Task: estimate the r²SCAN+SOC result for elpasolite Cs2LiLaCl6 (#225).
Answer: spin-orbit-induced spin splitting in the valence band 0.00 meV, valence-band spin-splitting coefficient α 0.00 eV Å, conduction band spin-splitting energy 0.00 meV and coefficient α of the linear-in-k spin splitting in the conduction band 0.00 eV Å

Q: What does r²SCAN give for YSi4B18C (#12)?
A: The C 2p PDOS per atom integrated over occupied states is 3.2 and the centroid of the occupied C 2p PDOS (E_VBM = 0) is -3.29 eV.

Task: estimate the r²SCAN+rVV10 result for BaCa2GeBr8 (#10).
Answer: electron effective mass 0.89 m0

Task: estimate the r²SCAN result for BaIn2 (#74) (remark: metallic, and in good metals electrons carry most of the heat).
Answer: κ_e (Wiedemann–Franz, 300 K) 16 W m-1 K-1, Pugh's ductility index (B/G) 1.39, compressional wave velocity 3.30 km/s, v_t 2.00 km/s, mean sound velocity v_m 2.21 km/s, characteristic Debye temperature Θ 206 K and minimum lattice contribution to the thermal conductivity 0.40 W m-1 K-1